DFT results

PET-OMAD-S (machine-learned potential) run on Ru5CuAl6 (space group Cmmm), uniaxially strained by -1.2% along [001] finished: E(ε) − E(0) = 1.186 meV atom⁻¹, tension-positive uniaxial stress = -2.475 GPa
PET-OMat-S+D3(BJ) (machine-learned potential) run on Al2NP (space group R3m), (0001) biaxial strain, ε = +2.4% finished: E(ε) − E(0) = 10.42 meV atom⁻¹, average of the two in-plane principal stresses (tension taken as positive) = 4.456 GPa
Stillinger-Weber (force field) run on CdHgS2 (space group P-4m2), -0.75% biaxial strain in the (001) plane finished: E(ε) − E(0) = 0.906 meV atom⁻¹, average of the two in-plane principal stresses (tension taken as positive) = -0.772 GPa
r²SCAN run on NbN (space group I41md), -2.25% biaxial strain in the (001) plane finished: E(ε) − E(0) = 29.89 meV atom⁻¹, average of the two in-plane principal stresses (tension taken as positive) = -20.00 GPa
MACE-MPA-0 (machine-learned potential) run on CoNi3Cu2Sn2 (space group Pm), (010) biaxial strain, ε = +1.6% finished: E(ε) − E(0) = 4.745 meV atom⁻¹, average of the two in-plane principal stresses (tension taken as positive) = 3.413 GPa
PET-MAD-S 1.6 (machine-learned potential) run on CuZnS2 (space group P3m1), (0001) biaxial strain, ε = +2% finished: E(ε) − E(0) = 5.800 meV atom⁻¹, average of the two in-plane principal stresses (tension taken as positive) = 2.425 GPa
r²SCAN run on cubic potassium hexafluorosilicate (space group Fm-3m), (001) biaxial strain, ε = +1% finished: E(ε) − E(0) = 0.363 meV atom⁻¹, average of the two in-plane principal stresses (tension taken as positive) = 0.389 GPa
PET-OMAD-S (machine-learned potential) run on ZrSnSe4, 2D sheet, ε = +1% along the shortest lattice translation, zero transverse strain finished: E(ε) − E(0) = 0.758 meV atom⁻¹, σ2D (uniaxial, tensile positive) = 0.574 N/m